SOGGA gives monoclinic ordered Mg0.5Zn0.5Se0.25Te0.75 [Cm] (remark: doubtful: it includes the strain energy of another functional's geometry) an enthalpy of formation of -0.60 eV/atom.
PET-OMAD-S (machine-learned potential) predicts that rhombohedral BaPd2Au [R-3m] has an enthalpy of formation of -0.45 eV/atom.